Calculated properties

compound & space group & case & functional & remark & eQV_zz/h for the technetium-99 nucleus [MHz] \\
\hline
InGaZnO4 & P2/m & Tc on Ga's site, Ga and Zn ordered in rows, charge 0, spin 2, about Cs symmetry, nucleus: Tc with 5 O at 2.00 to 2.20 Å, part of the defect and with the most spin & PBEsol on HSE06 geometries & not checked against measurements & 12.5 \\